| Crystal | Case | Method | Remark | Smallest bond length d(In–P) [angstrom] | Longest In–P bond [angstrom] | r(In_surf–S_ads) [angstrom] |
|---|---|---|---|---|---|---|
| bare InP(110) | surface In atom (bonded to 3 P, and to S of the adsorbate; 0.2 Å below the adsorbate-free surface's top heavy atom) beside the adsorbed product of the step H2S → SH* + H* (H2S dissociates at a bond to H), coverage 0.68 per nm² | r2SCAN+rVV10 | the product may have lower forms | 2.53 | 2.65 | 2.43 |